When the P_{Ti} defect in tetragonal barium metatitanate is calculated with HSE06 + a hydrogenic model with r2SCAN's band mass (remark: the perfect host is probably unstable at 0 K; the host's gap is unsure; this method missed its lab check), the (+/0) defect level above the top of the valence band is 3.37 eV and the donor ionization energy (+/0) is 0.00 eV.
When Cl on S's site beside Cl on S's site in the same plane in free-standing monolayer 2H-WS2 is calculated with r2SCAN+rVV10 (remark: such values missed their lab check), the acceptor ionization energy (0/−) is 2.01 eV, the (0/−) defect level below the bottom of the conduction band is -0.04 eV and the position of the 0/-1 defect transition level relative to E_vac is -3.94 eV.
When interstitial Ta in diamond-cubic Ge (space group Fd-3m) is calculated with r2SCAN with HSE06 band edges (remark: an unsure finite-size correction; a lower state may be missing; spin-orbit coupling matters here, and is left out; less sure for a partly filled d or f shell; this method missed its lab check), the (+/0) defect level above the top of the valence band is 0.52 eV and the donor ionization energy (+/0) is 0.24 eV.
We ran r2SCAN+rVV10 on Mg on Mo's site in free-standing monolayer 2H-MoS2 (remark: such values missed their lab check) and found that its (−/2−) defect level above the top of the valence band is 1.95 eV, its (−/2−) defect level below the bottom of the conduction band is -0.18 eV and its position of the -1/-2 defect transition level relative to E_vac is -4.21 eV.
When Er on B's site in hexagonal BN is calculated with G0W0@r2SCAN + r2SCAN+rVV10 relaxation energies (remark: may be too deep; the host's gap may be too narrow; not converged with the cell's size; not checked against measurements; 4f levels left out), the acceptor ionization energy (0/−) is 5.68 eV.
When the (Cl_{O}–V_{O}) defect complex in monoclinic zirconium(IV) oxide (lowest formation energy configuration for each q) is calculated with r²SCAN (remark: its two charges lie on unlike sites or axes; not checked against measurements), the (3+/2+) defect level above the top of the valence band is 3.00 eV, the linear pressure coefficient of ε(+3/+2) − E_VBM is -45 meV/GPa and the pressure coefficient of the depth of the (+3/+2) charge transition level below the conduction band edge is 46 meV/GPa.
We ran DD-RSH-CAM on the W_{i} defect in diarsenic triselenide (As2Se3) (space group No. 12) (remark: a lower state may be missing; spin-orbit coupling matters here, and is left out; less sure for a partly filled d or f shell; this method missed its lab check) and found that its (4+/2+) defect level above the top of the valence band is 0.45 eV and its (4+/2+) defect level below the bottom of the conduction band is 0.49 eV.
We ran r2SCAN with HSE06 band edges on As on O's site in wurtzite BeO (space group P63mc) (remark: an unsure finite-size correction; the host's gap may be too narrow; this method missed its lab check) and found that its (5+/3+) defect level above the top of the valence band is 2.15 eV, its (5+/3+) defect level below the bottom of the conduction band is 7.41 eV, its (3+/2+) defect level above the top of the valence band is 2.22 eV and its (3+/2+) defect level below the bottom of the conduction band is 7.35 eV.
When Ni adatom defect on a suspended 1T-SnS2 monolayer is calculated with dielectric-dependent range-separated hybrid r2SCAN (remark: such values missed their lab check), the (+/0) defect level above the top of the valence band is 2.04 eV, the donor ionization energy (+/0) is 1.55 eV, the position of the +1/0 defect transition level relative to E_vac is -5.99 eV, the acceptor ionization energy (0/−) is 3.32 eV, the (0/−) defect level below the bottom of the conduction band is 0.27 eV and the position of the 0/-1 defect transition level relative to E_vac is -4.71 eV.
When F_S point defect in suspended monolayer GaS is calculated with dielectric-dependent range-separated hybrid r2SCAN (remark: such values missed their lab check), the (+/0) defect level above the top of the valence band is 2.24 eV, the donor ionization energy (+/0) is 2.05 eV, the position of the +1/0 defect transition level relative to E_vac is -5.09 eV, the acceptor ionization energy (0/−) is 2.83 eV, the (0/−) defect level below the bottom of the conduction band is 1.46 eV and the position of the 0/-1 defect transition level relative to E_vac is -4.51 eV.
When Zn on Ge's site in free-standing monolayer GeSe (puckered) is calculated with dielectric-dependent range-separated hybrid r2SCAN (remark: such values missed their lab check), the acceptor ionization energy (0/−) is 2.16 eV, the (0/−) defect level below the bottom of the conduction band is 0.49 eV and the position of the 0/-1 defect transition level relative to E_vac is -3.35 eV.
When F on O's site next to interstitial F in alpha-quartz SiO2 (space group P3221) (in its lowest form at each charge) is calculated with DD-r2SCAN (remark: the pair may not be bound; not checked against measurements), the (0/2−) defect level above the top of the valence band is 9.01 eV, the linear pressure coefficient of ε(0/-2) − E_VBM is -35 meV/GPa and the pressure coefficient of the depth of the (0/-2) charge transition level below the conduction band edge is 164 meV/GPa.
When a vacancy of Ga next to a vacancy of O in InGaZnO4 (space group P2/m) (with its cations ordered, on the O site with 2 Ga + 2 Zn neighbours at a mean 1.99 Å, net spin 1 μB at charge +2 and 2 μB at charge +1, in a metastable form at charge +2) is calculated with HSE06 (remark: may be a broken-symmetry spin state; one charge is never the lowest (negative U)), the (2+/+) defect level above the top of the valence band is 0.33 eV and the (2+/+) defect level below the bottom of the conduction band is 2.69 eV.
We ran HSE06 on interstitial Cu in beta-Ga2O3 (space group C2/m) (remark: a lower state may be missing; less sure for a partly filled d or f shell; the host's gap may be too narrow; this method missed its lab check) and found that its (2+/+) defect level above the top of the valence band is 1.39 eV and its (2+/+) defect level below the bottom of the conduction band is 2.83 eV.
When the Cr_{i} defect in α-aluminium trifluoride (space group No. 167) is calculated with HSE06 (remark: a lower state may be missing; less sure for a partly filled d or f shell; the host's gap may be too narrow; the guest may have taken a host atom's site; this method missed its lab check), the (3+/2+) defect level above the top of the valence band is 3.22 eV, the (3+/2+) defect level below the bottom of the conduction band is 7.32 eV, the (+/−) defect level above the top of the valence band is 9.37 eV and the (+/−) defect level below the bottom of the conduction band is 1.17 eV.
When the Cl_{i} defect in 2H-molybdenum(IV) selenide is calculated with HSE06 (remark: a lower state may be missing; this method missed its lab check), the (+/−) defect level above the top of the valence band is 0.26 eV and the (+/−) defect level below the bottom of the conduction band is 1.15 eV.
When Li_i in amorphous Si2N2O (averaged over the lowest-energy site in each cell) is calculated with PBEsol on r2SCAN geometries (remark: not checked against measurements; a learned potential made the glass; an electronic state is unsure; the guest binds to a flaw of the glass in some cells; charge or spin leaves the guest in some cells), the (+/0) defect level above the top of the valence band is 2.14 eV.
We ran DD-RSH-CAM on the P_{N} defect in ordered Ga0.125Al0.875N (space group No. 8) (ordered alloy structure, 2a position with a local environment of 3 Al and 1 Ga, site–neighbour distances averaging 1.91 Å) (remark: an unsure finite-size correction) and found that its (6+/+) defect level above the top of the valence band is 0.89 eV and its (6+/+) defect level below the bottom of the conduction band is 5.10 eV.
When the B_{i} defect in ordered InAs0.25P0.75 (space group No. 215) (alloy with ordered site occupancies) is calculated with r2SCAN+rVV10 with HSE06 band edges (remark: a lower state may be missing), the (+/0) defect level above the top of the valence band is 1.08 eV and the donor ionization energy (+/0) is 0.06 eV.
When the W_{Zr} defect in ordered Hf0.5Zr0.5O2 (space group No. 4) (alloy with ordered site occupancies) is calculated with r2SCAN with HSE06 band edges (remark: spin-orbit coupling matters here, and is left out; less sure for a partly filled d or f shell; the host's gap may be too narrow), the (2+/+) defect level above the top of the valence band is 3.05 eV, the (2+/+) defect level below the bottom of the conduction band is 2.66 eV, the (+/0) defect level above the top of the valence band is 3.34 eV, the donor ionization energy (+/0) is 2.36 eV, the (0/2−) defect level above the top of the valence band is 4.82 eV and the (0/2−) defect level below the bottom of the conduction band is 0.89 eV.
We ran r2SCAN+rVV10 on 2H-MoTe2 (monolayer, free-standing), defect: NO_Te (remark: such values missed their lab check) and found that its (+/0) defect level above the top of the valence band is 0.05 eV, its donor ionization energy (+/0) is 1.12 eV, its position of the +1/0 defect transition level relative to E_vac is -5.03 eV, its acceptor ionization energy (0/−) is 0.75 eV, its (0/−) defect level below the bottom of the conduction band is 0.43 eV and its position of the 0/-1 defect transition level relative to E_vac is -4.33 eV.
We ran HSE06 on Ge_Sn point defect in unsupported puckered 2D SnS (remark: the defect holds the carrier little better than the perfect sheet does; one charge is never the lowest in HSE06 (negative U); such values missed their lab check) and found that its (+/0) defect level above the top of the valence band is -0.09 eV, its donor ionization energy (+/0) is 2.32 eV and its position of the +1/0 defect transition level relative to E_vac is -5.30 eV.
When Al on La's site in hexagonal La2O3 (space group P-3m1) (net spin 1 μB at charge +1 and 0 μB at charge 0) is calculated with DD-r2SCAN (remark: the host itself traps this carrier about as well), the (+/0) defect level above the top of the valence band is 1.25 eV and the donor ionization energy (+/0) is 4.78 eV.
When C on Si's site next to a vacancy of N in β-Si3N4 (space group P63/m) (in its lowest form at each charge) is calculated with DD-r2SCAN (remark: not checked against measurements), the (3+/+) defect level above the top of the valence band is 1.28 eV, the linear pressure coefficient of ε(+3/+1) − E_VBM is -26 meV/GPa and the pressure coefficient of the depth of the (+3/+1) charge transition level below the conduction band edge is 40 meV/GPa.